Formula, Method, Remark, "Log10 of an upper bound on the rate constant in s⁻¹ (300 °C, in 100 Pa of N2)"
gas-phase reaction Al(CH2CHCH2)(C2H5)2 → AlH(CH2CHCH2)(C2H5) + C2H4, transition-state theory on r2SCAN-D4//PBE0-D3(BJ) with Lindemann falloff, "the same calculation in ωB97M-V missed its lab check on main-group rates; a bond opens before this saddle, over an unknown barrier", 1.1
gas-phase reaction AlH2(CH3CH(CH3)O) → AlH2(CH3CHO) + CH3, a collision-limit estimate on r2SCAN-D4//PBE0-D3(BJ) with Lindemann falloff, not checked against measurements, -9.2
gas-phase reaction AlF2I → AlFI + F, a collision-limit estimate on r2SCAN-D4//PBE0-D3(BJ) with Lindemann falloff, not checked against measurements, -42.1
gas-phase reaction MoH2(EtCp)2 → MoH(EtCp)2 + H, a collision-limit estimate on ωB97M-V//PBE0-D3(BJ) with Lindemann falloff, not checked against measurements, -8.3